Calculated properties

Crystal & Case & Functional & Remark & Mean Hf ECoN & Mean distance from Hf to its bonded neighbours [Å] & Mean Hf Bader charge [e] & Mean Δ(bond vector) far from dopants [Å] \\
\hline
freestanding rutile-type TiO$_{2}$ (P42/mnm) nanosheet with (110) faces and a thickness of 6 cation layers & 1 Hf (on Ti) per 38 Å² 2×1 cell, clean faces, dopants in the first cation layer & r2SCAN+rVV10 & not checked against measurements & 5.8 & 2.042 & 2.61 & 0.00 \\